Calculated properties

Task: estimate the r²SCAN+rVV10//rev-vdW-DF2 result for the reaction cyclo[CCCHCHCHCH]* → CCHCHCHCHC* on Ru(0001) (remark: the same calculation in rev-vdW-DF2 missed its lab check).
Answer: activation barrier from the adsorbed reactant 0.81 eV

Q: What does rev-vdW-DF2 give for decomposition of adsorbed Mo(CH$_2$CHCH$_2$)(CO) to adsorbed Mo(CO) and adsorbed CH$_2$CHCH$_2$ on the Mo(110) surface (remark: this method missed its lab check)?
A: The activation barrier from the adsorbed reactant is 0.62 eV.